formula, system, functional, transition-state interatomic distance of the Zn–C bond broken in the reaction [angstrom], lower bound on the TS imaginary frequency [1/cm]
clean aluminum (111) surface, "reaction ZnEt* → Zn* + Et* (further dissociation; following ZnEt2 → ZnEt* + Et*; the grafted Zn is bonded to three Al of the surface), in-plane supercell area 1.10 nm²", r2SCAN+rVV10, 2.21, 60